According to r²SCAN, a two-dimensional crystal of MoNb2S4Se4Ta (remark: doubtful: it includes the strain energy of another functional's geometry) has a mixing energy relative to isostructural NbMoS2Se2 and NbTaS2Se2 sheets of 1.614 meV atom⁻¹.